DFT results

Bi2AuTe (space group R-3m); r²SCAN+rVV10; Au 5d PDOS at E_F (states/eV/Au atom) 0.081; Bi 6s PDOS at E_F (states/eV/Bi atom) 0.022; Bi 6p PDOS at E_F (states/eV/Bi atom) 0.66; Te 5s PDOS at E_F (states/eV/Te atom) 0.035; Te 5p PDOS at E_F (states/eV/Te atom) 0.51
In2Au9Cu (space group P4/mmm); DFT (r2SCAN); Cu 3d PDOS at E_F (states/eV/Cu atom) 0.089; Au 5d PDOS at E_F (states/eV/Au atom) 0.095; In 5s PDOS at E_F (states/eV/In atom) 0.12; In 5p PDOS at E_F (states/eV/In atom) 0.44
Zn3Au5Ag2 (space group C2/c); DFT (r2SCAN); Ag 4d PDOS at E_F (states/eV/Ag atom) 0.037; Au 5d PDOS at E_F (states/eV/Au atom) 0.063; Zn 3d PDOS at E_F (states/eV/Zn atom) 0.005
Sn6Ti5Hf5 (space group Amm2); DFT (r2SCAN); Hf 5d PDOS at E_F (states/eV/Hf atom) 0.59; Ti 3d PDOS at E_F (states/eV/Ti atom) 1.08; Sn 5s PDOS at E_F (states/eV/Sn atom) 0.006; Sn 5p PDOS at E_F (states/eV/Sn atom) 0.068
Ir2Rh2FeY2B4 (space group Fmmm); DFT (r2SCAN); Y 4d PDOS at E_F (states/eV/Y atom) 0.27; Fe 3d PDOS at E_F (states/eV/Fe atom) 0.49; Rh 4d PDOS at E_F (states/eV/Rh atom) 0.12; Ir 5d PDOS at E_F (states/eV/Ir atom) 0.11; B 2p PDOS at E_F (states/eV/B atom) 0.075
ZnCuNi2Sc4 (space group R-3m); DFT (r2SCAN); Sc 3d PDOS at E_F (states/eV/Sc atom) 0.64; Ni 3d PDOS at E_F (states/eV/Ni atom) 0.43; Cu 3d PDOS at E_F (states/eV/Cu atom) 0.11; Zn 3d PDOS at E_F (states/eV/Zn atom) 0.015
AuPd8La3 (space group R3m); DFT (r2SCAN); La 5d PDOS at E_F (states/eV/La atom) 0.39; La 4f PDOS at E_F (states/eV/La atom) 0.035; Pd 4d PDOS at E_F (states/eV/Pd atom) 0.13; Au 5d PDOS at E_F (states/eV/Au atom) 0.025
RhPd5In6 (space group Cmmm); DFT (r2SCAN); Rh 4d PDOS at E_F (states/eV/Rh atom) 0.71; Pd 4d PDOS at E_F (states/eV/Pd atom) 0.22; In 5s PDOS at E_F (states/eV/In atom) 0.065; In 5p PDOS at E_F (states/eV/In atom) 0.29
Ru4HoB4 (space group I4_1/acd); DFT (r2SCAN); Ho 5d PDOS at E_F (states/eV/Ho atom) 0.55; Ru 4d PDOS at E_F (states/eV/Ru atom) 1.26; B 2p PDOS at E_F (states/eV/B atom) 0.22
Ga5Sr (space group I4/mmm); DFT (r2SCAN); Sr 4d PDOS at E_F (states/eV/Sr atom) 0.29; Ga 4s PDOS at E_F (states/eV/Ga atom) 0.050; Ga 4p PDOS at E_F (states/eV/Ga atom) 0.20
AuCo2Th2 (space group Cmmm); DFT (r2SCAN); Th 6d PDOS at E_F (states/eV/Th atom) 0.71; Th 5f PDOS at E_F (states/eV/Th atom) 0.22; Co 3d PDOS at E_F (states/eV/Co atom) 0.88; Au 5d PDOS at E_F (states/eV/Au atom) 0.078
GaTi4C2 (space group Cmcm); DFT (r2SCAN); Ti 3d PDOS at E_F (states/eV/Ti atom) 0.77; Ga 4s PDOS at E_F (states/eV/Ga atom) 0.007; Ga 4p PDOS at E_F (states/eV/Ga atom) 0.15; C 2p PDOS at E_F (states/eV/C atom) 0.075
Al7Ir4Mg3 (space group C2/m); DFT (r2SCAN); Ir 5d PDOS at E_F (states/eV/Ir atom) 0.34; Al 3p PDOS at E_F (states/eV/Al atom) 0.30
Zr4CuC2N (space group R-3m); DFT (r2SCAN); Zr 4d PDOS at E_F (states/eV/Zr atom) 0.72; Cu 3d PDOS at E_F (states/eV/Cu atom) 0.21; C 2p PDOS at E_F (states/eV/C atom) 0.13; N 2p PDOS at E_F (states/eV/N atom) 0.22
PbAgTm (space group P-62m); DFT (r2SCAN); Tm 5d PDOS at E_F (states/eV/Tm atom) 0.26; Ag 4d PDOS at E_F (states/eV/Ag atom) 0.013; Pb 6s PDOS at E_F (states/eV/Pb atom) 0.002; Pb 6p PDOS at E_F (states/eV/Pb atom) 0.076
AgMgSrGe2 (space group I-4m2); DFT (r2SCAN); Sr 4d PDOS at E_F (states/eV/Sr atom) 0.18; Ag 4d PDOS at E_F (states/eV/Ag atom) 0.057; Ge 4s PDOS at E_F (states/eV/Ge atom) 0.023; Ge 4p PDOS at E_F (states/eV/Ge atom) 0.35
Rh5Nb4Mg (space group P4/mmm); DFT (r2SCAN); Nb 4d PDOS at E_F (states/eV/Nb atom) 1.10; Rh 4d PDOS at E_F (states/eV/Rh atom) 0.48
Cr4Sc2Ge5 (space group Ibam); DFT (r2SCAN); Sc 3d PDOS at E_F (states/eV/Sc atom) 0.45; Cr 3d PDOS at E_F (states/eV/Cr atom) 0.64; Ge 4s PDOS at E_F (states/eV/Ge atom) 0.037; Ge 4p PDOS at E_F (states/eV/Ge atom) 0.17
WCo3 (space group P-6m2); DFT (r2SCAN); W 5d PDOS at E_F (states/eV/W atom) 0.62; Co 3d PDOS at E_F (states/eV/Co atom) 0.87
Al3NiCa (space group I4mm); DFT (r2SCAN); Ca 3d PDOS at E_F (states/eV/Ca atom) 0.39; Ni 3d PDOS at E_F (states/eV/Ni atom) 0.45; Al 3p PDOS at E_F (states/eV/Al atom) 0.38
IrCa6Te2 (space group P-62m); r²SCAN+rVV10; Ca 3d PDOS at E_F (states/eV/Ca atom) 0.25; Ir 5d PDOS at E_F (states/eV/Ir atom) 0.042; Te 5s PDOS at E_F (states/eV/Te atom) 0.011; Te 5p PDOS at E_F (states/eV/Te atom) 0.030
Cr15NiO24 (space group R3); r²SCAN+U; Ni 3d PDOS at E_F (states/eV/Ni atom) 0.77; Cr 3d PDOS at E_F (states/eV/Cr atom) 0.31; O 2p PDOS at E_F (states/eV/O atom) 0.19
SrCa2Ag (space group Pnma); DFT (r2SCAN); Sr 4d PDOS at E_F (states/eV/Sr atom) 0.81; Ca 3d PDOS at E_F (states/eV/Ca atom) 0.54; Ag 4d PDOS at E_F (states/eV/Ag atom) 0.022
Zn4NiLu (space group P-6m2); DFT (r2SCAN); Lu 5d PDOS at E_F (states/eV/Lu atom) 1.05; Lu 4f PDOS at E_F (states/eV/Lu atom) 0.002; Ni 3d PDOS at E_F (states/eV/Ni atom) 0.59; Zn 3d PDOS at E_F (states/eV/Zn atom) 0.011